- D0a MoNi3, (1 0 0) facet, 4.2 Å film: PBE work function 5.0 eV
- C15 ZrMo2, Sc_Zr defect, 1 in 8: r2SCAN substitution energy 0.4 eV
- zinc blende InSb (F-43m), (1 1 0) facet, 13.8 Å film: HSE06 electron affinity 3.8 eV; vs measured: electron affinity = 4.59 eV (single crystal, (110) face, photoelectric threshold minus gap)
- Mo3 N4 W1 (Fmm2), O_N defect (next to 5 Mo and 1 W), 1 in 12: r2SCAN density of states within about 0.4 eV of the Fermi level 0.516 states/eV per atom
- Ag1 Co3 In4 Ni3 Pd1 (Pm): LDA net moment 0.3 μB/atom
- dhcp Al, (0001) facet, 4.7 Å film: LDA (remark: doubtful) density of states within about 0.2 eV of the Fermi level 0.460 states/eV per atom
- Mg3ZnS4 (Pm-3m), neutral Zn vacancy, 32-atom cell: PBEsol mean outward shift of the defect site's first shell of neighbours 0.174 Å, largest shift of a host atom 0.174 Å
- Ga1 In1 S1 Se1 (R3m), nanosheet, 1 layer: r2SCAN (remark: doubtful) electron affinity 3.8 eV
- ZnSnS2 (R3m), sheet, 1 layer: PBE0@PBE computed smallest direct gap 3.515 eV
- FeI2 (P-3m1), neutral Fe interstitial, 24-atom cell, I-rich: optB88-vdW (remark: doubtful: it includes the strain energy of another functional's geometry) defect formation energy 3.2 eV
- Mo4 S1 Te7 (Pm): vdW-DF-cx density of states within about 0.4 eV of the Fermi level 0.359 states/eV per atom
- Nb1 Sn2 V5 (P-4m2): PBE volume 16 Å³/atom
- Al1 As4 Ga3 (Pm-3m): PBEsol bulk modulus 85 GPa
- Al2 As2 In3 P3 (Cm): PET-OMAD-S (machine-learned potential) shear modulus (Hill average) 31.68 GPa, Young's modulus (Hill average) 81.94 GPa, Poisson's ratio (Hill average) 0.293, Vickers hardness (empirical estimate) 4.783 GPa
- Ir1 O4 Ti1 (Cmmm), (0 1 0) facet, 12.9 Å film: PBEsol mean distance to the nearest neighbour 1.938 Å, distance between the film's outermost nuclei 12.25 Å, shortest distance between two atoms 1.811 Å
- C2 Ta1 Ti1 (R-3m), (10-10) facet, 4.5 Å film: PBEsol work function 4.4 eV